Simulation summary

Within GGA-PBEsol, tetragonal LaVO4 (-1% uniaxial strain along [100]) is found to have a strain energy of 0.898 meV/atom and a uniaxial tensile stress (negative in compression) of -1.842 GPa. SrPbGe2O6 (Fm-3m) (+1.5% uniaxial strain along [111], other dimensions held) was studied in r2SCAN meta-GGA, where its strain energy equals 2.944 meV/atom and its uniaxial tensile stress (negative in compression) equals 5.725 GPa. Within PET-OMAD-S (machine-learned potential), ScNiAl2 (Cmcm) (+3.6% uniaxial strain along [100], other dimensions held) is found to have a strain energy of 10.21 meV/atom and a uniaxial tensile stress (negative in compression) of 5.758 GPa. α-TeO2 (P41212) (+3% biaxial strain in the (001) plane, other dimensions held) was studied in PET-OMat-S (machine-learned potential), where its strain energy equals 5.290 meV/atom and its average in-plane stress (tensile positive) equals 1.594 GPa. Fe2Ni (P-3m1) (-1% biaxial strain in the (11-20) plane) was studied in PET-OMat-S (machine-learned potential), where its strain energy equals 2.307 meV/atom and its average in-plane stress (tensile positive) equals -3.328 GPa. Within GGA-PBEsol, BaCd2P2 (P-3m1) (+3% biaxial strain in the (11-20) plane) is found to have a strain energy of 15.47 meV/atom and an average in-plane stress (tensile positive) of 3.283 GPa. Within PET-OMAD-S (machine-learned potential), Sr4MgZnSb4 (Cm) (+1.5% biaxial strain in the (001) plane) is found to have a strain energy of 2.616 meV/atom and an average in-plane stress (tensile positive) of 0.886 GPa. Within GGA-PBEsol, BeCdHgSe3 (P3m1) (-1% biaxial strain in the (0001) plane) is found to have a strain energy of 1.402 meV/atom and an average in-plane stress (tensile positive) of -0.841 GPa.